* diamond cubic Si (No. 227), (Zn_Si + Ge_Si) complex, 0 charge state, spin-1, near-Cs symmetry: PBEsol on HSE06 geometries (remark: the ground state is unsure) total net spin on germanium atoms 0.18 electrons, total net spin on silicon atoms 1.65 electrons, total net spin on zinc atoms 0.17 electrons
* zincblende Si0.5Ge0.5, (H_i + P_Si) complex, ordered alloy, spin-1/2 defect with charge +1, symmetry close to C_3v: HSE (remark: this charge is never the stable one) total net spin on germanium atoms 0.47 electrons, total net spin on hydrogen atoms 0.14 electrons, total net spin on phosphorus atoms 0.20 electrons, total net spin on silicon atoms 0.19 electrons
* α-quartz SiO2, (H_i + Ge_Si) complex, q = 0, S = 1/2, approximately C1 symmetry: HSE (remark: this charge is never the stable one) total net spin on germanium atoms 0.54 electrons, total net spin on hydrogen atoms 0.00 electrons, total net spin on oxygen atoms 0.45 electrons, total net spin on silicon atoms 0.01 electrons
* α-quartz GeO2, point defect V_Ge, q = -1, S = 1/2, approximately C1 symmetry: DD-PBE0 on HSE06 geometries (remark: this charge is never the stable one) total net spin on germanium atoms -0.01 electrons, total net spin on oxygen atoms 1.01 electrons